Computed values

| Compound | Space group | System | Method | Remark | Net moment [μB/atom] | measured |
|---|---|---|---|---|---|---|
| β-cobalt(II) pyroarsenate | - | at 15 GPa | HISS | - | 0.55 | - |
| K2CoF2Br2 | C2/m | +2% biaxial strain in the (001) plane, other dimensions held | optB88-vdW | - | 0.43 | - |
| CrNi5 | P-62m, no. 189 | - | r2SCAN meta-GGA | - | 0.92 | - |
| Fe2Pt3Ni | C2/m | - | DFT-LDA | - | 1.28 | - |
| CoNiAg | I4mm, no. 107 | - | DFT (PBEsol) | - | 0.76 | - |
| TmBi2O4Br | P4/mmm, no. 123 | - | HISS | doubtful: the run may have ended in a false, metastable or unconverged electronic or spin state | 0.25 | - |
| LaMn2Ge2 | Fmmm, no. 69 | - | HSE06 hybrid DFT | - | 1.66 | LaMn2Ge2 (ThCr2Si2 type, I4/mmm): saturation moment per atom 0.6 μB (powder, 4.2 K, at 20 kOe, Faraday method) |
| W2Cr3Fe | Amm2, no. 38 | - | AM05 | - | 0.36 | - |